Within r2SCAN+rVV10, the band of the skeletal bend at N bonded to two C and Hf (mixed with the skeletal bend at Hf bonded to three N and two O; bend of OH bonded to Hf and Si; the 3rd highest in wavenumber of 3 such; one mode per cell) at the reacting site after the step O-H* + Hf(NEt2)4 → O-Hf(NEt2)3* + HNEt2 on Q³ α-cristobalite SiO2(101) surface (4.9 SiOH nm⁻²) (simulation cell of 1.6 nm²) (remark: not checked against measurements; the product may have lower forms) is found to have an out-of-plane IR intensity per cell of 0.5 km/mol. Within r2SCAN+rVV10, the band of the rock of CH3 bonded to N (mixed with the antisymmetric deformation of CH3 bonded to N; the highest in wavenumber of 3 such; one mode per cell) at the reacting site after the step Si-H* + Mo(NtBu)2(NMe2)2 → Si-Mo(NtBu)2(NMe2)* + HNMe2 on Si(100)-(2×1):H with one H bonded to each Si of every dimer (simulation cell of 1.2 nm²) (remark: not checked against measurements; the product may have lower forms) is found to have an out-of-plane IR intensity per cell of 3.2 km/mol.